First-principles data

4H-silicon carbide, C vacancy, 4H polytype, quasicubic carbon site, +2 charge state, defect density 1 × 10²⁰ cm⁻³, relaxation time approximation at 300 K without phonon-electron scattering by PBEsol (partly with r2SCAN force constants) + T-matrix and Boltzmann transport (remark: the same calculation in r2SCAN missed its lab check on dopants that give free carriers; the defect's scattering is probably a little low; from a small supercell, whose images affect the defect strongly; a lower structure may have been missed; this charge state may not be the stable one) → ν at 50% cumulative κ_L 2.6 THz, phonon mean free path at 50% cumulative thermal conductivity 1600 nm